Calculated properties

EtSH adsorbed on fluorinated monoclinic ZrO2(001), with 7.5 bridging F per nm², coverage 0.93 per nm², intact; r2SCAN+rVV10; shortest bond from adsorbate S to surface Zr 2.79 angstrom; min. d(H···O), H-bond with the adsorbed molecule's S-H as the donor 2.05 angstrom; largest change in S–H bond distance upon adsorption 0.011 angstrom